We ran GGA-PBEsol on an ultrathin sheet of GeBiSbTe4 (remark: doubtful) and found that its electron affinity is 4.3 eV.
We ran rigid-ion Morse (force field) on cubic perovskite strontium zirconium trioxide and found that its lowest optical phonon at the zone centre (negative if imaginary) is 93.05 cm⁻¹.
When monoclinic Te2PbO6 (space group P21/c, no. 14) is calculated with GGA-PBEsol, the mean electron effective mass is 2.76 m_e.
When trigonal InSc2N3 (space group P-3m1, no. 164) is calculated with GGA-PBE, the mean electron effective mass is 0.53 m_e.